Calculated properties

Task: estimate the r2SCANh result for Sr2HfTiO6 in I4/m.
Answer: net spin moment 0.0 μB/atom

Task: estimate the PBE result for NbScBO in Cmcm.
Answer: net spin moment 0.0 μB/atom

Task: estimate the r2SCAN result for Cs₂TcP₂O₈ in P-3.
Answer: net spin moment 0.0 μB/atom

Task: estimate the PBE result for TiK₂F₆ in P-3m1.
Answer: net spin moment 0.0 μB/atom

Task: estimate the r2SCAN result for Lu₄Ge₂O in I4/mmm (remark: the magnetic order is undecided).
Answer: net spin moment 0.2 μB/atom

Q: What does r2SCAN give for KSbTeO₆ in Imma?
A: The net spin moment is 0.0 μB/atom.

Task: estimate the r2SCAN+rVV10 result for Rb3PbSc2O4 in P1.
Answer: net spin moment 0.0 μB/atom

Q: What does PBE give for NdPtGe in Pnma (remark: 4f moments left out)?
A: The net spin moment is 0.0 μB/atom.